Task: estimate the DD-PBE0 on HSE06 geometries result for Ca on the Ga site adjacent to B on the Ga site (CaGa–BGa) in wurtzite gallium(III) nitride (P6$_3$mc, no. 186) (charge 0, spin 1/2, about Cs symmetry, nucleus: Ga with 4 N at 1.93 to 1.96 Å, 1.96 Å from the atom with the most spin) (remark: the isotropic part lacks core polarization).
Answer: isotropic hyperfine parameter a(⁶⁹Ga) -90.5 MHz and anisotropic part (A∥ − a$_{iso}$)/2 of the ⁶⁹Ga hyperfine interaction 3.00 MHz

Task: estimate the PBEsol on HSE06 geometries result for Ca on Ga's site next to Li on Ga's site in β-Ga2O3 (C2/m) (charge -2, spin 1/2, on the Ga site with 4 O at a mean 1.84 Å and the Ga site with 6 O at a mean 2.00 Å, about C1 symmetry, nucleus: Ga with 4 O at 1.78 to 1.89 Å, 3.01 Å from the atom with the most spin) (remark: the isotropic part lacks core polarization).
Answer: isotropic hyperfine parameter a(⁶⁹Ga) -23.0 MHz and anisotropic part (A∥ − a$_{iso}$)/2 of the ⁶⁹Ga hyperfine interaction 0.65 MHz